Within PET-MAD-S 1.6 (machine-learned potential), the orthorhombic Al2CuPd2Y3Mg (010) surface in Amm2, #38 (6.2 Å thick film) is found to have a surface energy σ of 1.51 J/m^2. the hexagonal ZnTi6As2 (10-10) surface in P-62m, #189 (5.9 Å thick film) was studied in HSE12s (remark: doubtful: it includes the strain energy of another functional's geometry), where its surface energy σ equals 2.18 J/m^2.